Compound & Symmetry & Case & Method & Remark & Result & lab value \\
\hline
LiGa(CO3)2·10H2O & P-1 & - & HSE & - & theoretical least direct gap 6.68 eV & - \\
Ga5Al3As8 & P-4 & - & r²SCAN & - & magnetic moment 0.00 μB per atom & - \\
orthorhombic Mn$_3$Co$_2$Ga & Cmmm & - & r²SCAN & the magnetic order is undecided & largest atomic moment 3.32 μB; magnetisation 1.99 T; size of the spin polarisation at Fermi level 6 % & - \\
AuCrTiMoO6 & P1 & - & r2SCAN+U & - & density 5.54 g/cm³; energy above competing phases 248 meV/atom & - \\
monoclinic Zn$_{11}$CoMo$_{12}$O$_{48}$ & C2 & - & r2SCAN+U & the magnetic order is undecided & magnetic moment 0.04 μB per atom & - \\
KBaRuF6 & I-4 & - & r²SCAN & - & bulk modulus 29 GPa & - \\
monoclinic Pt$_3$C & C2/m & - & r²SCAN & the magnetic order is undecided & largest atomic moment 0.07 μB; magnetisation 0.03 T; size of the spin polarisation at Fermi level 3 %; lead of parallel spins over the best other order 0.0 meV per magnetic atom & - \\
tetragonal Nb$_3$Ru$_5$B$_2$ & P4/mbm & - & derived from the RPA on formation and cohesion (on r2SCAN's orbitals) & - & heat of formation per weight by the RPA 0.583 kJ/g & - \\
monoclinic Al$_3$Sn$_2$F$_{17}$ & C2/m & - & r²SCAN & the crystal is unstable & energy to give off F2 3.93 eV per molecule & - \\
LiTaWN4 & P-1 & - & r²SCAN & - & magnetic moment 0.00 μB per atom & - \\
monoclinic Zr$_2$Nb$_2$C$_3$ & C2/m & - & r2SCAN+DMFT at 600 K with a fixed double counting & - & magnetic ions' share of the states at the poorer edge of the gap by DMFT, taken as 0 if there is no gap or a wide band sets it 0.00 % & - \\
Ag4TeO5 & I4/m & - & r2SCANh & - & theoretical least direct gap 0.92 eV; density 7.71 g/cm³; energy above competing phases 19 meV/atom & - \\
rocksalt CoO(100) slab & Fm$\bar{3}$m & - & r²SCAN & - & surface energy 0.96 J/m² & - \\
tetragonal BaPtI$_4$(001) slab & I4/mcm & - & r²SCAN & - & ionization energy 6.27 eV & - \\
trigonal FeGa$_3$N$_4$ & P3m1 & - & r²SCAN & - & gain of the lowest order found, collinear or not, over the try's own 37.0 meV per magnetic atom; gain of a non-collinear order with the crystal held 51.7 meV per magnetic atom; angle between the nearest spins that lie on no one line 120 °; gain of a non-collinear order over the lowest collinear one 37.0 meV per magnetic atom; gain of a non-coplanar order over the lowest flat or collinear one 0.0 meV per magnetic atom; lead of the lowest order, collinear or not, over parallel spins 548 meV per magnetic atom & - \\
GeO2 & Pa-3 & - & r²SCAN & - & formation energy -1.58 eV per atom & GeO2 (phase not stated): formation enthalpy -580 kJ/mol (298 K) \\
monoclinic AuGeAs & Cc & spin-unpolarized & r2SCAN+rVV10 & - & formation energy -0.11 eV per atom & - \\
orthorhombic BN & Amm2 & - & HSE & - & theoretical band gap 2.91 eV & BN (hexagonal, P63/mmc): band gap 6.4 eV (approximate) \\
rhombohedral Fe$_7$Al(11$\bar{2}$0) slab & R$\bar{3}$m & - & r²SCAN & - & surface energy 2.40 J/m² & - \\
monoclinic CaLa$_2$IrO$_6$ & C2/m & - & r²SCAN & the magnetic order is undecided & largest atomic moment 0.49 μB; magnetisation 0.08 T; size of the spin polarisation at Fermi level 100 %; lead of parallel spins over the best other order 0.0 meV per magnetic atom & - \\
orthorhombic Ta$_3$N$_4$ & Pnma & - & r²SCAN & - & formation energy -1.15 eV per atom & - \\
tetragonal Co$_4$RhGa$_8$(110) slab & P4/mmm & - & r²SCAN & - & work function 4.48 eV & - \\
Ba2Ag5O6 & P4/mmm & - & r²SCAN & - & volume 16.1 Å³ per atom & - \\
orthorhombic MgSnAsP & I2$_1$2$_1$2$_1$ & - & r2SCAN+rVV10 & - & bulk modulus 59 GPa & - \\